Computed values

According to r²SCAN, W2Mn4Al3C3 (C2/c) has a volume of 12.4 Å³/atom.
At the r²SCAN level, BaMgGa2Si (Imm2) shows a field gradient Vzz (Ba) of 7.77 ×10²¹ V/m², a field gradient's asymmetry (Ba) of 0.28, a quadrupole coupling size (Ba) of 44.3 MHz, a highest NQR line (Ba) of 22.4 MHz, a field gradient Vzz (Mg) of -0.98 ×10²¹ V/m² and a field gradient's asymmetry (Mg) of 0.17.
According to r²SCAN, Ti2MnB2 (Immm) has a nearest neighbours (B–B) of 1.76 Å, a nearest neighbours (Mn–B) of 2.13 Å and a nearest neighbours (Ti–B) of 2.36 Å.
According to r²SCAN, BaYPt2 (P4/mmm) has a states at Fermi level with spin-orbit coupling of 0.48 per eV per atom.
At the r²SCAN+rVV10 level, K2LiUSe4 (P2/m) shows a magnetic moment of 0.00 μB/atom.
According to r²SCAN, NaBiWO4(SeO4) (I-4) has a quadrupole coupling size (Bi) of 146 MHz, a highest NQR line (Bi) of 24.3 MHz, a field gradient Vzz (W) of 11.2 ×10²¹ V/m², a field gradient's asymmetry (W) of 0.00, a field gradient Vzz (Se) of 2.21 ×10²¹ V/m² and a field gradient's asymmetry (Se) of 0.00.
At the r²SCAN level, RbLuO2 (R-3m) shows a shear modulus of 57.7 GPa, a Young's modulus of 144 GPa, a Poisson ratio of 0.25, a density of 7.47 g/cm³, a hydrostatic bulk modulus of 93.7 GPa and a universal anisotropy index of 0.76. In the lab, RbLuO2 (R-3m) shows a density of 7.6 g/cm³.
According to r²SCAN, Ba2Cu15Zn2 (R-3m) has a nearest neighbours (Cu–Cu) of 2.48 Å, a nearest neighbours (Zn–Zn) of 2.49 Å and a nearest neighbours (Ba–Cu) of 3.18 Å.
According to r²SCAN+rVV10, BaSrPtZn (R3m) has a wavelength (dip in reflectance) of 410 nm and a reflectance (dip in reflectance) of 26 %.
At the r²SCAN level, Ca2LaNi6Zn9 (P6/mmm) shows a plasma frequency of 4.13 eV, a rms Fermi velocity of 3.90 ×10⁵ m/s, a resistivity times mean free path of 13.6 ×10⁻¹⁶ Ω m², a lowest plasma frequency of 3.19 eV, a highest plasma frequency of 5.55 eV and a resistivity times mean free path along best axis of 8.53 ×10⁻¹⁶ Ω m².
At the r²SCAN+rVV10 shifted to the HSE06 gap level, Tl2Sn2S3 (C2/c) shows a calculated onset above band gap of 0.32 eV, an onset of direct absorption at 10 per μm of 2.19 eV, a direct absorption at 589 nm of 6.5 per μm and an efficiency of an ideal solar cell 0.5 μm thick by direct absorption of 20.5 %.
At the r²SCAN level, Rh2RuO6 (P42/mnm) shows a resistivity times mean free path along worst axis of 31.9 ×10⁻¹⁶ Ω m² and a spin polarisation of current of -64 %.